formula	case	method	maximum restoring force F$_{max}$ on Ga [eV/Å]	Ga height change z − z$_{0}$ at the peak restoring force [Å]	polar ejection angle θ as the Ga clears the surface [deg]	parallel kinetic energy E$_{∥}$ of Ga on clearing the surface [eV]	slab KE as Ga clears the surface [eV]	largest slab-atom displacement at the moment the ejected Ga comes clear [Å]
clean GaN(10$\bar{1}$0) surface	recoil ejection of Ga from the surface, θ = 25° from the outward normal, φ random over open azimuths, Ga with 3 Ga-N surface bonds sitting 0.26 Å beneath the highest atom, E$_{R}$ = 10.73 eV, 0.99 nm² cell, T = 0 K, one trajectory	r2SCAN molecular dynamics	4.07	0.72	33	0.50	0.56	0.57